First-principles data

We ran r2SCAN+rVV10 on a pseudomorphic Co overlayer on Ta(110) and found that its lower principal misfit strain (positive if stretched) (against its own hcp (0001)) is 9.2 %, its higher principal misfit strain (positive if stretched) (against its own hcp (0001)) is 33.7 % and its film strain from lattice misfit, bcc (110) at the same volume per atom as the unstrained state (positive for tension) is 19.3 %.

When a H–F defect pair (Hᵢ–F_O) in anatase titanium dioxide [No. 141] (charge +2, C1 but nearly Cs symmetry) is calculated with DFT-r2SCAN (remark: the defect's name may not fit its relaxed structure), the bond length r(H–O) in the defect centre is 0.976 Å, the H...O separation between the hydrogen of the defect and the closest acceptor it points towards is 2.131 Å, the average distance between the defect F atom and 2 neighboring Ti atoms is 2.071 Å and the net μ_spin is 0 Bohr magnetons.

We ran harmonic transition-state theory on r2SCAN+rVV10//rev-vdW-DF2 on the loss of one H atom from adsorbed Si₂H₆ to the Mo(110) surface, leaving SiH₃SiH₂* and H*, at a fluorine precoverage of 7.1 atoms per nm² (1.12 nm² cell) (remark: the same calculation in rev-vdW-DF2 missed its lab check on clean surfaces' barriers; the layer rearranges into a higher form than its reference, and a lower one may exist; an adsorbate has partly split; an adsorbed state may be short-lived; it may split as it lands; the barrier may be far too high, as the path may not begin at the reactant's lowest pose) and found that its log10(k_f/s⁻¹) at 200 °C is 11.4, its log10(k_f/s⁻¹) at 300 °C is 11.9 and its log10(k_f/s⁻¹) at 400 °C is 12.2.

When a single Ga_Si defect 0.5 Å beneath the Si-terminated t-WSi₂(112) surface is calculated with rev-vdW-DF2, the Δz of Ga from the topmost clean-surface atoms (positive outward) is -0.26 Å, the off-site displacement of Ga is 0.27 Å, the Ga–Si nearest-neighbour distance is 2.51 Å, the Ga–W nearest-neighbour distance is 2.67 Å, the atoms-in-molecules (AIM) charge of gallium is 0.05 e and the maximum host-atom displacement Δr_max is 0.21 Å.

When a surface Ga atom (bonded to 4 O; 4.7 Å below the adsorbate-free surface's top heavy atom) beside intact adsorbed TaCl5 on amorphous InGaZnO4 with 6.9 OH per nm² (coverage 0.86 per nm²) is calculated with HSE06 ΔSCF on r2SCAN+rVV10 geometries (remark: its lab check passed, but had no case like this; one small patch, and a learned potential made the glass; the surface is metastable, as it has a lower form; at best metastable, as a reacted form is lower; a bond of the surface opens), the ΔE_B(Ga 2p3/2) relative to the substrate line is -0.13 eV.

When random vacancies on the Al sublattice of Al₃Nb (niobium trialuminide) [No. 139] (D022 structure, 12.0 per 100 lattice sites, or 16% of the Al sites, atoms at rest, averaged over directions) is calculated with r2SCAN + Kubo-Greenwood on PBEsol geometries (remark: not checked against measurements; the host has few or slow carriers, so it may be off severalfold; the lattice partly rebuilt itself on relaxing; a cell changed shape, which a film might not allow; not fully relaxed), the residual resistivity ρ_0 is 251 uOhm cm and the ρ_res/c (c = defect concentration) is 21 μΩ cm per % of sites.

We ran B2GP-PLYP-D3(BJ)//ωB97X-D3(BJ) on the gas-phase dissociative ionization e⁻ + Y(SiH3)3 → Y(SiH3)2⁺ + SiH3 + 2 e⁻ (remark: not checked against measurements; a ground state's spin is unsure) and found that its E_th (thermochemical, 0 K) is 8.53 eV.

When an O atom (bonded to 3 In; 3.08 Å from the defect) at interstitial H (charge +1; as a hydroxyl; nearest metals In at 2.5 Å, In at 2.7 Å, In at 2.8 Å, Zn at 2.8 Å and In at 2.9 Å) in In-Ga-Zn oxide (amorphous, 2:1:2 metal atomic ratio) is calculated with DFT-r2SCAN (remark: such values missed their lab check; a learned potential made the glass; includes a lasting rearrangement of the glass; the sign means little, as η is near 1), the oxygen-17 quadrupolar coupling C_Q is 4.10 MHz and the quadrupole asymmetry parameter η is 0.95.

We ran ωB97X-D3(BJ) on gas-phase HI activation by RhCl(CO)₂ through oxidative addition to yield RhHClI(CO)₂ and found that its Hirshfeld charge on Rh in the product is 0.29 e.

We ran DFT-PBEsol on wurtzite Al0.67Sc0.33N with B on 16.7% of the cation sites ((0001) film at +2% biaxial strain, one quasi-random Al24Sc16B8N48 cell, single domain) (remark: not checked against measurements) and found that its 33 component of the piezoelectric stress tensor e is 3.16 C/m², its 31 component of the piezoelectric stress tensor e is -0.49 C/m², its 15 component of the piezoelectric stress tensor e is -0.20 C/m² and its piezoelectric stress constant e31,f of a clamped thin film is -2.91 C/m².

When the bcc W(110) / 7 S atoms per nm² / bcc W(110) junction (listed from the bottom up, close-packed rows parallel) is calculated with r2SCAN + Landauer transport (remark: this method missed its lab check on sharp joins of pure metals; an idealized interface), the resistance–area product (RA) is 1.63 fΩ m², the 1 − T̄ (T̄ = mean electron transmission probability) is 56.6 % and the G/A (Landauer) is 0.3477 ×10¹⁵ S/m².

When a Sb-for-B substitution (Sb_B) in BN (boron nitride) [No. 216] is calculated with DD-RSH-CAM, the (+/2+) defect level above the top of the valence band is 4.45 eV, the (+/2+) defect level below the bottom of the conduction band is 2.09 eV, the (0/+) defect level above the top of the valence band is 5.19 eV and the (0/+) defect level below the bottom of the conduction band is 1.35 eV.

When the etch step (*Si)GeF3 + F(g) → *Si• + GeF4(g) (F• breaking the last Ge-Si back bond, from the Ge side; once the site has reacted with 2 F2; Ge in place of the reacting Si atom) on Si(100)-(2×1), with one F on each dimer atom (1.18 nm² cell) is calculated with HSE06-D3(BJ)//r2SCAN+rVV10 (remark: not checked against measurements; its electronic state is in doubt), the energy of reaction from the isolated reactants to the adsorbed products, without desorption is -3.19 eV and the energy to desorb the gaseous product is 0.48 eV.

We ran DD-PBE0 on a-In-Ga-Zn-O (In:Ga:Zn = 1:3:6) containing an O_i defect (at a site where it rests at charge 0 as a peroxide ion, with O bonded to Ga at 1.92 Å, Zn at 2.13 Å, Zn at 2.19 Å, and O bonded to Zn at 2.08 Å, Ga at 2.08 Å, Fermi level at the conduction band minimum, against ½O2) (remark: a learned potential made the glass; not checked against measurements, and a related check on crystals missed; one site in one model) and found that its energy of formation for charge state 0 is 1.01 eV.

When interstitial C (Cᵢ) in zinc-blende gallium arsenide [No. 216] (charge +1, spin 1/2, about C2v symmetry, nucleus: As with 4 Ga at 2.43 to 2.46 Å, 5.55 Å from the atom with the most spin, mean of 4 alike) is calculated with DFT-HSE06 (remark: the isotropic part lacks core polarization; in a test radical the isotropic part was over 25% off the all-electron value), the ⁷⁵As hyperfine principal component A_1 (ordered by increasing magnitude) is 13.5 MHz, the ⁷⁵As principal hyperfine coupling constant of intermediate magnitude is 14.1 MHz and the ⁷⁵As principal hyperfine coupling constant of largest magnitude is 26.5 MHz.

When aqueous Ge–Ge hydrolysis of the germanium model cluster GeH₂F–GeH₃ (3 further explicit waters, in pure water, associative path) is calculated with r2SCAN-D4/SMD//B3LYP-D4 (remark: this method missed its lab check; the change with temperature is unreliable; ωB97M-V's barriers for Ge and SiGe are far above those from measured etch rates), the log10 of the pseudo-first-order Eyring rate constant per bond in s⁻¹ at 80 °C in pure water is -9.1 and the log10 of the pseudo-first-order Eyring rate constant per bond in s⁻¹ at 160 °C in pure water is -6.6.

When polar Pca2₁ ZrO₂ containing Gd on 6.25% of cation sites together with compensating O-site vacancies on 1.56% of O sites ((001) film at -2% biaxial strain, one quasi-random Zr30Gd2O63 cell, single domain, axis 1 the long one and 3 along the polarization as counted from fluorite) is calculated with r2SCAN+rVV10 (remark: not checked against measurements; functionals disagree widely), the out-of-plane d33,f of a substrate-clamped film is -0.45 pm/V.

When cyclo-CH(O)CH₂CHCHCHCH₂CH₂CH adsorbed on Cu(111) is calculated with rev-vdW-DF2, the net atoms-in-molecules (AIM) charge of the adsorbate is -0.98 e, the adsorption-induced work function change at a coverage of one adsorbate per 0.9 nm² is -0.93 eV and the ω_max of the adsorbate (harmonic) is 3006 cm⁻¹.

We ran DFT-r2SCAN on wurtzite GaN with Sc on 33.3% of the cation sites, with the dopants filling adjacent basal planes in turn (stress-free, Ga32Sc16N48 cell, uniform polarization reversal through the layered hexagonal structure) and found that its ferroelectric polarization P_s along c, half of the total reversal 2P_s is 120.3 μC cm⁻².

When a shorted capacitor of polar (Pca21) Hf0.5Zr0.5O2 (001) between Ti-ended TiN(111) electrodes (8 cation planes thick, ordered alloy, at +2% biaxial strain, rock-salt TiN strained to fit the film, abrupt single-domain model, polarization counted from cubic fluorite) is calculated with r2SCAN+rVV10 (remark: this method missed its lab check; a band edge is near the Fermi level in r2SCAN+rVV10, so carriers may spill into the film; includes any change in the interface's bonding), the electron barrier with polarization pointing away from the electrode minus that with it pointing toward the electrode is 0.50 eV, the change in electron barrier height on polarisation reversal (away from the electrode minus towards it, rescaled to a thick film) is 0.59 eV and the effective screening length of the metal–ferroelectric interface is 0.055 Å.

When an isolated Ne⁰–I⁰ atom pair (lowest electronic state found, relative to the separate atoms) is calculated with scalar-relativistic ωB97M-V (remark: not checked against measurements), the pair potential V(r) at r = 0.2 Å is 9511.0 eV, the pair potential V(r) at r = 0.25 Å is 5860.7 eV, the pair potential V(r) at r = 0.3 Å is 3886.2 eV, the pair potential V(r) at r = 0.35 Å is 2714.1 eV, the pair potential V(r) at r = 0.4 Å is 1938.2 eV and the pair potential V(r) at r = 0.45 Å is 1400.6 eV.

We ran r2SCAN-D4//rev-vdW-DF2 on gaseous LiC4H9O in the saturated vapor over solid Li8(OtBu)8 (molecular crystal, space group I-4, 1 formula unit per primitive cell) (remark: the same calculation in rev-vdW-DF2 missed its lab check on differences between like compounds; melting and decomposition are ignored; this method overstates metal-organics' vapor pressures, on average over tenfold; the crystal's structure is less sure, from a coarse mesh) and found that its vapor mole fraction y_i at P_sat = 1 Torr is 5.4e-13.

We ran DFT-r2SCAN on a substitutional Sb dopant (Sb_Rh) in Rh (rhodium) [No. 225] and found that its relaxation volume in a 216-site supercell is 5.7 Å³, its d_min(defect–Rh) is 2.73 Å and its QTAIM charge of the Sb defect atom is 0.72 e.

We ran DFT-HSE06 on V_O near the SiO₂/Si₃N₄ interface (0.4 Å into the amorphous SiO2 from interface 1, at a site bonded to 2 Si) (remark: one site in one model; a metastable level; not converged with the cell's size; this method missed its lab check; includes rebonding) and found that its vertical CTL (+2 → +1) referenced to the VBM of a-Si₃N₄ is 3.20 eV, its reorganisation energy released in charge state +1 after vertical charge transition from +2 is 3.01 eV and its configuration coordinate displacement ΔQ for the +2/+1 transition is 10.6 amu^½ Å.